| formula | system | functional | remark | result |
|---|---|---|---|---|
| H2SO4-induced splitting of Si(OH)2F-OSi(OH)3 (SiO2 model cluster) at its Si–O bond under aqueous conditions | extra explicit H2O: 3, etchant: 1 mol/L, preassociated, mechanism: associative | LC-ωPBE-D3(BJ)/SMD//B3LYP-D4 | this method missed its lab check; in ωB97M-V/SMD it lies below a neighboring minimum, so is no barrier from that side | Gibbs energy of the first transition state relative to the separated reactants (Si-O forms and H transfer, 25 °C) 39.3 kJ/mol |
| breaking of the Ge-Si bond in a cluster model of SiGe, GeF3-SiH3, on reaction with HF2⁻ in the aqueous phase | 3 additional explicit water molecules, 1 M etchant, associative mechanism | r²SCAN-D4/SMD//B3LYP-D4 | this method missed its lab check; no saddle was found, so a constrained structure stands in for it | Gibbs energy of the first transition state relative to the separated reactants (Ge-F forms, 25 °C) 25.1 kJ/mol |
| the aqueous cleavage of the Ge-Ge bond of Ge(GeH3)(OH)2-GeH3 (a cluster model of germanium) by water (helped by H3PO4) | 3 further explicit waters, etchant at 1 mol/L, direct path with no adduct | PBE0-D3(BJ)/SMD//B3LYP-D4 | this method missed its lab check; in ωB97M-V/SMD it lies below a neighboring minimum, so is no barrier from that side | Gibbs energy of the first transition state relative to the separated reactants (Ge-O forms, Ge-Ge breaks and H transfer, 25 °C) 128.8 kJ/mol |
| Ge-H cleavage reaction between F⁻(aq) and the GeH(SiH3)(OH)-H cluster model of SiGe | 3 additional explicit water molecules, 1 M etchant, associative mechanism | r²SCAN-D4/SMD//B3LYP-D4 | this method missed its lab check; no saddle was found, so a constrained structure stands in for it | Gibbs energy of the first transition state relative to the separated reactants (Ge-F forms, 25 °C) 63.5 kJ/mol; Gibbs energy of the second transition state relative to the separated reactants (Ge-H breaks, 25 °C) 136.5 kJ/mol |
| the aqueous cleavage of the Si-O bond of SiF2-O in the ring SiF2O(SiH2O)2 (a cluster model of strained SiO2) by F⁻ | 3 further explicit waters, etchant at 1 mol/L, associative path | LC-ωPBE-D3(BJ)/SMD//B3LYP-D4 | this method missed its lab check; in ωB97M-V/SMD it lies below a neighboring minimum, so is no barrier from that side | Gibbs energy of the first transition state relative to the separated reactants (Si-F forms, 25 °C) 14.7 kJ/mol |
| aqueous cleavage of the Si-O bond of SiF2-O in the ring SiF2O(SiH2O) (a cluster model of strained SiO2) by water | 3 additional explicit water molecules, pure water, associative mechanism | DLPNO-CCSD(T)/CBS//B3LYP-D4 plus ωB97M-V/SMD solvation | this method missed its lab check; no saddle was found, so a constrained structure stands in for it; in ωB97M-V/SMD it lies below a neighboring minimum, so is no barrier from that side | Gibbs energy of the first transition state relative to the separated reactants (Si-O forms, 25 °C) 25.3 kJ/mol |
| scission of the Si-N bond of Si(NHSiH3)2F-NHSiH3 (a Si3N4 model cluster) by NH2O⁻ in aqueous solution | 3 additional explicit water molecules, 1 M etchant, associative mechanism | LC-ωPBE-D3(BJ)/SMD//B3LYP-D4 | this method missed its lab check; the vibrations don't confirm a saddle | Gibbs energy of the first transition state relative to the separated reactants (Si-O forms, 25 °C) 32.3 kJ/mol |
| Si-O bond breaking by H2O in the water-solvated Si(OH)3-OSiH3 cluster model of SiO2 | 3 additional explicit water molecules, pure water, associative mechanism | r²SCAN-D4/SMD//B3LYP-D4 | this method missed its lab check; in ωB97M-V/SMD it lies below a neighboring minimum, so is no barrier from that side | Gibbs energy of the first transition state relative to the separated reactants (Si-O forms, 25 °C) 51.8 kJ/mol; Gibbs energy of the second transition state relative to the separated reactants (2 H transfers, 25 °C) 65.2 kJ/mol; Gibbs energy of the third transition state relative to the separated reactants (H transfer, 25 °C) 67.9 kJ/mol |
| Ge-Si bond breaking by F⁻(aq) in SiGe modeled as a GeH3-SiH3 cluster | 3 additional explicit water molecules, 1 M etchant, direct pathway without adduct formation | ωB97M-V/SMD//B3LYP-D4 | this method missed its lab check; no saddle was found, so a constrained structure stands in for it; in ωB97M-V/SMD it lies below a neighboring minimum, so is no barrier from that side | Gibbs energy of the first transition state relative to the separated reactants (Ge-F forms and Ge-Si breaks, 25 °C) 154.3 kJ/mol; Gibbs energy of the second transition state relative to the separated reactants (Ge-O forms, 25 °C) 159.0 kJ/mol |
| Si–O bond cleavage in Si(OSiH3)F2-OSiH3 (SiO2 cluster model) by acetic acid in aqueous solution | 3 additional explicit water molecules, 1 M etchant, associative mechanism | r²SCAN-D4/SMD//B3LYP-D4 | this method missed its lab check; in ωB97M-V/SMD it lies below a neighboring minimum, so is no barrier from that side | Gibbs energy of the first transition state relative to the separated reactants (Si-O forms, 25 °C) 39.8 kJ/mol |
| H3PO4-induced splitting of GeF3-OGe(OH)3 (GeO2 model cluster) at its Ge–O bond under aqueous conditions | 3 additional explicit water molecules, 1 M etchant, associative mechanism | PBE0-D3(BJ)/SMD//B3LYP-D4 | this method missed its lab check; no saddle was found, so a constrained structure stands in for it; in ωB97M-V/SMD it lies below a neighboring minimum, so is no barrier from that side | Gibbs energy of the first transition state relative to the separated reactants (Ge-O forms and H transfer, 25 °C) 10.5 kJ/mol |
| H3PO4-mediated Si–O bond cleavage of SiF3-OH in water | 3 additional explicit water molecules, 1 M etchant, associative mechanism | PBE0-D3(BJ)/SMD//B3LYP-D4 | this method missed its lab check; the vibrations don't confirm a saddle | Gibbs energy of the first transition state relative to the separated reactants (Si-O forms, 25 °C) 28.1 kJ/mol |
| the aqueous oxidation of the Si-Ge bond of Si(GeH3)2F-GeH3 (a cluster model of SiGe) by HO2⁻ | 3 further explicit waters, etchant at 1 mol/L, multistep oxidation | ωB97M-V/C-PCM//B3LYP-D4 | this method missed its lab check; no saddle was found, so a constrained structure stands in for it | Gibbs energy of the first transition state relative to the separated reactants (Si-O forms, 25 °C) 26.6 kJ/mol |
| the aqueous cleavage of the Si-H bond of SiH(SiH3)2-H (a cluster model of silicon) by water | 3 further explicit waters, in pure water, associative path | PBE0-D3(BJ)/SMD//B3LYP-D4 | this method missed its lab check; in ωB97M-V/SMD it lies below a neighboring minimum, so is no barrier from that side | Gibbs energy of the first transition state relative to the separated reactants (Si-O forms and 2 H transfers, 25 °C) 114.0 kJ/mol |
| aqueous oxidation of the Si-H bond of Si(OSiH3)(SiH3)2-H (a cluster model of silicon's native oxide) by H2O2 | stepwise oxidative pathway, 1 M etchant, 3 added explicit waters | ωB97M-V/C-PCM//B3LYP-D4 | this method missed its lab check; in ωB97M-V/SMD it lies below a neighboring minimum, so is no barrier from that side | Gibbs energy of the first transition state relative to the separated reactants (Si-O forms and 2 H transfers, 25 °C) 82.4 kJ/mol |
| F⁻ attack on SiHF2-H in water with cleavage of the Si–H bond | 3 additional explicit water molecules, 1 M etchant, associative mechanism | DLPNO-CCSD(T)/CBS//B3LYP-D4 plus ωB97M-V/SMD solvation | this method missed its lab check; no saddle was found, so a constrained structure stands in for it | Gibbs energy of the first transition state relative to the separated reactants (Si-F forms, 25 °C) 31.5 kJ/mol |
| aqueous-phase water attack that cleaves the Si-C bond of a low-k carbon-doped oxide model (the Si(OH)3-CH3 cluster) | 3 additional explicit water molecules, pure water, associative mechanism | r²SCAN-D4/SMD//B3LYP-D4 | this method missed its lab check; in ωB97M-V/SMD it lies below a neighboring minimum, so is no barrier from that side | Gibbs energy of the first transition state relative to the separated reactants (Si-O forms and 2 H transfers, 25 °C) 93.8 kJ/mol |
| aqueous-phase reaction in which H2O2 oxidizes the Si-H bond of a Si(GeH3)2(SiH3)-H cluster used to model SiGe | stepwise oxidative pathway, 1 M etchant, 3 added explicit waters | LC-ωPBE-D3(BJ)/SMD//B3LYP-D4 | this method missed its lab check; in ωB97M-V/SMD it lies below a neighboring minimum, so is no barrier from that side | Gibbs energy of the first transition state relative to the separated reactants (Si-O forms and 2 H transfers, 25 °C) 108.6 kJ/mol |
| ethylenediamine-assisted hydrolysis of the Si–O bond in SiF3-OSiH3 (SiO2 cluster model) in aqueous solution | 3 additional explicit water molecules, 1 M etchant, associative mechanism | PBE0-D3(BJ)/SMD//B3LYP-D4 | this method missed its lab check; no saddle was found, so a constrained structure stands in for it; in ωB97M-V/SMD it lies below a neighboring minimum, so is no barrier from that side | Gibbs energy of the first transition state relative to the separated reactants (Si-O forms and H transfer, 25 °C) 29.5 kJ/mol |
| aqueous cleavage of the Sn-O bond of Sn(CH3)(OH)2-OSn(OH)2CH3 (a cluster model of a tin-oxo resist) by oxalic acid | pathway with the entering group first bound to the metal, at 1 M etchant with 3 more explicit waters | r²SCAN-D4/SMD//B3LYP-D4 | this method missed its lab check; no saddle was found, so a constrained structure stands in for it; includes the metal's uptake of water; the metal may hold too few waters; forms with a further bridge, which can be much lower, were left out | Gibbs energy of the first transition state relative to the separated reactants (Sn-O forms, 25 °C) -12.5 kJ/mol |
| splitting of the silicon model compound SiH2F-SiH3 at the Si-Si bond by the HF2⁻ anion in water | 3 additional explicit water molecules, 1 M etchant, associative mechanism | DLPNO-CCSD(T)/CBS//B3LYP-D4 plus ωB97M-V/SMD solvation | this method missed its lab check; no saddle was found, so a constrained structure stands in for it | Gibbs energy of the first transition state relative to the separated reactants (Si-F forms, 25 °C) 32.5 kJ/mol |
| Si-Ge bond breaking by F⁻(aq) in SiGe modeled as a SiH2F-GeH3 cluster | 3 additional explicit water molecules, 1 M etchant, associative mechanism | DLPNO-CCSD(T)/CBS//B3LYP-D4 plus ωB97M-V/SMD solvation | this method missed its lab check; no saddle was found, so a constrained structure stands in for it; in ωB97M-V/SMD it lies below a neighboring minimum, so is no barrier from that side | Gibbs energy of the first transition state relative to the separated reactants (Si-F forms, 25 °C) 32.5 kJ/mol |
| splitting of the silicon model compound Si(SiH3)2F-SiH3 at the Si-Si bond by the OH⁻ anion in water | 3 additional explicit water molecules, 1 M etchant, associative mechanism | DLPNO-CCSD(T)/CBS//B3LYP-D4 plus ωB97M-V/SMD solvation | this method missed its lab check; in ωB97M-V/SMD it lies below a neighboring minimum, so is no barrier from that side | Gibbs energy of the first transition state relative to the separated reactants (Si-O forms and H transfer, 25 °C) 26.9 kJ/mol |
| oxidation of the Si-Si bond in the silicon cluster model Si(OH)3-SiH3 by H2O2 in aqueous solution | stepwise oxidative pathway, 1 M etchant, 4 added explicit waters | PBE0-D3(BJ)/SMD//B3LYP-D4 | this method missed its lab check; in ωB97M-V/SMD it lies below a neighboring minimum, so is no barrier from that side | Gibbs energy of the first transition state relative to the separated reactants (Si-O forms and H transfer, 25 °C) 65.5 kJ/mol |
| oxidation of the Si-Si bond in the silicon cluster model SiH2(OH)-SiH2OH by H2O2 in aqueous solution | stepwise oxidative pathway, 1 M etchant, 3 added explicit waters | LC-ωPBE-D3(BJ)/SMD//B3LYP-D4 | this method missed its lab check; in ωB97M-V/SMD it lies below a neighboring minimum, so is no barrier from that side | Gibbs energy of the first transition state relative to the separated reactants (Si-O forms and 3 H transfers, 25 °C) 80.8 kJ/mol; Gibbs energy of the second transition state relative to the separated reactants (2 H transfers, 25 °C) 81.1 kJ/mol |
| H3PO4-assisted hydrolysis of the B-O bond in BF2-OSi(OH)3 (a borosilicate glass cluster model) in aqueous solution | 3 additional explicit water molecules, 1 M etchant, associative mechanism | ωB97M-V/SMD//B3LYP-D4 | this method missed its lab check; no saddle was found, so a constrained structure stands in for it; in ωB97M-V/SMD it lies below a neighboring minimum, so is no barrier from that side | Gibbs energy of the first transition state relative to the separated reactants (B-O forms, 25 °C) 12.7 kJ/mol |
| the aqueous cleavage of the Si-N bond of SiF3-NH2 (a cluster model of silicon nitride) by H3PO4 | 3 further explicit waters, etchant at 1 mol/L, associative path | PBE0-D3(BJ)/SMD//B3LYP-D4 | this method missed its lab check; no saddle was found, so a constrained structure stands in for it | Gibbs energy of the first transition state relative to the separated reactants (Si-O forms, 25 °C) 27.2 kJ/mol |
| the aqueous oxidation of the Ga-As bond of Ga(OH)2(H2O)-AsH2 (a cluster model of GaAs) by H2O2 with H3O⁺ | 3 further explicit waters, etchant at 1 mol/L, its parts already together, multistep oxidation | ωB97M-V/C-PCM//B3LYP-D4 | this method missed its lab check; probably too high, as this functional overestimates saddles with a long O-O bond; includes the metal's uptake of water; the metal may hold too few waters | Gibbs energy of the first transition state relative to the separated reactants (As-O forms, O-O breaks and H transfer, 25 °C) 89.3 kJ/mol |
| aqueous cleavage of the Si-Br bond of Si(SiH3)3-Br (a cluster model of silicon after a halogen's etch) by water (helped by F⁻) | 3 additional explicit water molecules, 1 M etchant, associative mechanism | r²SCAN-D4/SMD//B3LYP-D4 | this method missed its lab check; no saddle was found, so a constrained structure stands in for it; in ωB97M-V/SMD it lies below a neighboring minimum, so is no barrier from that side | Gibbs energy of the first transition state relative to the separated reactants (Si-O forms, 25 °C) 26.4 kJ/mol |
| reaction of water with Ge(GeH3)(OH)2-H (a cluster model for germanium) that breaks the Ge-H bond in aqueous solution | 3 additional explicit water molecules, pure water, associative mechanism | LC-ωPBE-D3(BJ)/SMD//B3LYP-D4 | this method missed its lab check; in ωB97M-V/SMD it lies below a neighboring minimum, so is no barrier from that side | Gibbs energy of the first transition state relative to the separated reactants (Ge-O forms and 2 H transfers, 25 °C) 92.2 kJ/mol |
| Si-Ge bond breaking by F⁻(aq) in SiGe modeled as a SiH2(OH)-GeH3 cluster | 3 additional explicit water molecules, 1 M etchant, associative mechanism | ωB97M-V/SMD//B3LYP-D4 | this method missed its lab check; no saddle was found, so a constrained structure stands in for it | Gibbs energy of the first transition state relative to the separated reactants (Si-F forms, 25 °C) 46.7 kJ/mol |
| aqueous cleavage of the Si-H bond of Si(OSiH3)(SiH3)2-H (a cluster model of silicon's native oxide) by water | 3 additional explicit water molecules, pure water, associative mechanism | ωB97M-V/C-PCM//B3LYP-D4 | this method missed its lab check; in ωB97M-V/SMD it lies below a neighboring minimum, so is no barrier from that side | Gibbs energy of the first transition state relative to the separated reactants (Si-O forms and 2 H transfers, 25 °C) 100.5 kJ/mol |